Simulation summary

We ran HISS on CuBO2(110) surface (I-42d, no. 122) (9.1 Å thick) and found that its VBM depth below vacuum is 6.6 eV.